Simulation summary

glassy MgAl2O4, one H2 molecule, at one cell's bottleneck, in a ring of 2 Al, 2 Mg and 4 O atoms, centred 1.18 Å from the nearest atom of the undisturbed glass, closest contact H to Mg 1.86 Å, at the transition state | r²SCAN+rVV10 (remark: a learned potential made the glass; bonds of the glass change) | largest harmonic wavenumber of the guest species with the host immobilized 4000 cm^-1 | 2nd highest harmonic frequency of the guest (host atoms fixed) 1350 cm^-1 | harmonic vibrational frequency of the guest's 3rd highest mode with the glass atoms frozen 1110 cm^-1 | 4th highest guest harmonic frequency in the frozen-host approximation 790 cm^-1 | 5th highest guest harmonic frequency in the frozen-host approximation 670 cm^-1
amorphous In-Zn-O with In:Zn = 1:2, Zn atom (with a share of the trapped electrons; neighbours O at 1.96, 2.04 and 2.17 Å; nearest metal Zn at 2.48 Å; 4.04 Å from the defect) at interstitial H (charge -1; as a hydroxyl; nearest metals Zn at 2.5 Å, Zn at 2.6 Å, Zn at 2.6 Å, In at 2.7 Å and In at 2.7 Å) | r2SCAN (remark: a learned potential made the glass; it may ionize in a larger cell; metals trap two of the electrons, and in HSE06 such forms are almost never as stable as charge +1; includes a lasting rearrangement of the glass) | ns(defect) − ns(no defect) within the same atom's sphere 0.09
HfS2 (P-3m1) with As on 5.56% of the S sites (1.7×10²¹ cm⁻³), bulk layered crystal, periodic array of neutral dopants, at the undoped r2SCAN+rVV10 lattice, no spin-orbit coupling | HSE06 on r²SCAN+rVV10 geometries (remark: not checked against measurements) | change in CBM energy due to doping, with the host atom cores as reference 0.027 eV | conduction-band-edge spectral weight after doping 98 % | As share of the CB edge 1.7 % | difference in conduction band edge energy between spin channels (minority minus majority) 0.041 eV
β-Si3N4(0001) with 6.0 NH2/nm² and 6.0 NH/nm², gain peak (mostly the scissor of NH2 bonded to Si) in the infrared difference spectrum (after less before, reacting groups only, field normal to the surface, 20 cm-1 line width) of the step Ru(dmbd)(CO)3 → Ru(dmbd)(CO)2* + CO (dmbd = 2,3-dimethylbutadiene), simulation cell of 1.5 nm² | r²SCAN+rVV10 (remark: such values missed their lab check in r2SCAN+rVV10; the product may have lower forms) | band position (harmonic approximation) 1566 cm^-1
amorphous In-Zn oxide (In:Zn = 2:1), O atom (bonded to 3 In; 2.89 Å from the defect) at an O vacancy (charge 0; the missing O was bonded to 3 In; nearest metals In at 1.3 Å, In at 1.7 Å, In at 3.4 Å, Zn at 3.5 Å and In at 3.5 Å) | HSE06 on r²SCAN geometries (remark: such values missed their lab check; a learned potential made the glass; the structure isn't a minimum in HSE06; it may ionize in a larger cell; includes a lasting rearrangement of the glass) | C_Q(¹⁷O) 4.22 MHz
ordered In0.5Ga0.5As, primary In recoil, CuAu-type ordered zincblende, As_4 first-neighbour shell, 144 atoms, T = 0 K, direction [-0.48 -0.73 1] at 14° to the closest bond, passing 0.6 Å from the As atom 2.5 Å ahead, one MD run with a 10.9 eV recoil | PBEsol on r²SCAN geometries (remark: not checked against measurements) | E_stored (relaxed defect configuration) 4.42 eV
tungsten (Im-3m, #229), randomly distributed substitutional Mo on W sites, c = 12.0/100 per lattice site, no phonons, direction-averaged | r²SCAN + Kubo-Greenwood on PBEsol geometries (remark: the extrapolation to zero broadening is over 20% unsure; spin-orbit coupling, which is left out, would probably raise it) | ρ0 0.81 uOhm cm | specific residual resistivity of the defects ρ0/c 0.068 μΩ cm per % of sites
the aqueous cleavage of the Si-N bond of SiCl(OH)2-NHSiH3 (a cluster model of nitride with leftover Cl) by F⁻, 3 further explicit waters, etchant at 1 mol/L, associative path | ωB97M-V/SMD//B3LYP-D4 (remark: this method missed its lab check; ωB97M-V's Si-N barriers are far below those from measured etch rates) | overall free-energy barrier ΔG‡ (25 °C, largest climb from the reactants or any earlier minimum) 78.7 kJ/mol | lg(k/s⁻¹) per bond from Eyring theory at 25 °C and c(etchant) = 1 mol/L -1.0 | dilute-limit log k at 25 °C (k = second-order Eyring rate constant per bond in M⁻¹ s⁻¹) 1.9